Compound  Case  Theory  Remark  Result
hydrogen-passivated Si₀.₅Ge₀.₅(100)-(2×1) surface with a single H on every dimer atom  reaction Ge-H* + HfCp(NMe2)3 → Ge-Hf(C5H5)(NMe2)2* + HNMe2 (HfCp(NMe2)3 = (cyclopentadienyl)tris(dimethylamido)hafnium), 1.22 nm² supercell  r2SCAN+rVV10  one random arrangement of the alloy  d_TS(H–N) of the bond formed in the reaction 1.44 angstrom; d_TS(Hf–Ge) of the bond formed in the reaction 4.47 angstrom; d_TS(Ge–H) of the bond cleaved in the reaction 1.76 angstrom; d_TS(Hf–N) of the bond cleaved in the reaction 2.14 angstrom; lower limit of the transition-state imaginary frequency 802 cm^-1; ΔZPE‡ relative to the separated reactants 0.01 eV
OH-terminated amorphous HfO₂ (6.7 OH nm⁻²)  reaction C6H5FN* + H* → FC6H4NH2 at a full inhibitor layer of FC6H4NH2 (bound by FC6H4NH2 + OH* → C6H5NF* + H2O; 3.3 per nm²), 1.19 nm² supercell  r2SCAN+rVV10  one patch of a glass that a learned potential made  d_TS(H–N) of the bond formed in the reaction 1.36 angstrom; d_TS(O–H) of the bond cleaved in the reaction 1.24 angstrom; lower limit of the transition-state imaginary frequency 1264 cm^-1